BeAl2SiN4 (#121) | HSE06 | lattice thermal conductivity along a at 300 K by the Boltzmann equation in HSE06 107.74 W/(m K) | lattice thermal conductivity along b at 300 K by the Boltzmann equation in HSE06 107.74 W/(m K) | lattice thermal conductivity along c at 300 K by the Boltzmann equation in HSE06 126.75 W/(m K) | free path beyond which half of the heat is carried at 300 K by the Boltzmann equation in HSE06 135.3 nm | mean lattice thermal conductivity with one isotope of each element at 300 K by the Boltzmann equation in HSE06 115.27 W/(m K) | share of the heat-carrying phonons' scattering that is by four-phonon collisions at 300 K by the Boltzmann equation in HSE06 2.3 %
ordered Bi2Te1.5S1.5 (#160) | r2SCAN+rVV10 | density 7.20 g/cm³ | energy above competing phases 14 meV/atom | cohesive energy 3.05 eV/atom